DFT results

Ti2CN (I41/amd), Sc migration by the vacancy mechanism, an ordered alloy, on Ti's site, paired with a vacancy of Ti
functional: r²SCAN
Bader charge on Sc at the saddle point: 1.74 e
μ(Sc) at the transition state: 0 μ_B
relaxation volume at the saddle point: 7.8 Å³
nearest scandium-nitrogen distance at the transition state: 2.17 angstrom
nearest scandium-carbon distance at the transition state: 2.21 angstrom

Al2Cu (I4/mcm, no. 140), vacancy-mediated migration of Sc, on the Al sublattice, in a pair with one Al vacancy
functional: r²SCAN
Bader charge on Sc at the saddle point: 1.44 e
μ(Sc) at the transition state: 0 μ_B
relaxation volume at the saddle point: 1.5 Å³
nearest scandium-copper distance at the transition state: 2.73 angstrom
nearest scandium-aluminum distance at the transition state: 2.88 angstrom

AlRh (Pm-3m, no. 221), vacancy-mediated migration of Sc, on the Rh sublattice, in a pair with one Rh vacancy
functional: r²SCAN
Bader charge of Sc in the lowest-energy configuration: 1.36 e
Sc magnetic moment in the lowest-energy configuration: 0 μ_B
ΔV_rel (ground state): 5.1 Å³
d_min(Sc-Al) in the lowest-energy configuration: 2.71 angstrom
d_min(Sc-Rh) in the lowest-energy configuration: 2.91 angstrom

baddeleyite (ZrO2), Sc dopant on a Zr site neighboring a H interstitial defect, charge 0, atom: Sc with 7 O at 2.10 to 2.21 Å and 1 H at 2.24 Å, part of the defect
functional: r²SCAN
Sc Bader charge q (ground state): 2.10 e

HfZrO4 (Pc), Sc on Hf's site next to Sc on Hf's site, polar orthorhombic phase, Hf and Zr in alternate (001) planes, charge 0, atom: Sc with 7 O at 2.02 to 2.26 Å, part of the defect
functional: r²SCAN
Sc Bader charge q (ground state): 2.08 e

NbN (P-6m2, no. 187), vacancy-mediated migration of Sc, on the Nb sublattice, in a pair with one Nb vacancy
functional: r²SCAN
Bader charge on Sc at the saddle point: 1.68 e
μ(Sc) at the transition state: 0 μ_B
relaxation volume at the saddle point: -1.5 Å³
nearest scandium-nitrogen distance at the transition state: 2.22 angstrom
nearest scandium-niobium distance at the transition state: 2.87 angstrom

TiN (Fm-3m, no. 225), (100) cleavage through a layer of substitutional Sc on Ti sites, Sc at 2.79 atoms per nm² = 1 per 4 primitive cells of the plane, no net charge, cut between atomic planes spaced 2.12 Å, Ti+N on both sides, relaxed cleaved surface carrying Sc
functional: r²SCAN
q_Bader(Sc): 1.82 e
closest Sc-N contact: 2.164 angstrom
vertical position of Sc with respect to the outermost host atom (positive outward): 0.03 angstrom